First-principles data

HSE06 on r²SCAN geometries run on am-InGaZnO₄, O atom (bonded to 1 In, 2 Ga and 1 Zn; 2.63 Å from the defect) at interstitial H (charge -1; as H on metal; nearest metals Zn at 1.8 Å, In at 2.0 Å, Ga at 2.8 Å, Ga at 3.1 Å and In at 3.2 Å) (remark: such values missed their lab check; a learned potential made the glass; usually not the lowest form at this charge; the sign means little, as η is near 1) finished: C_Q (e²qQ/h) of ¹⁷O = -3.20 MHz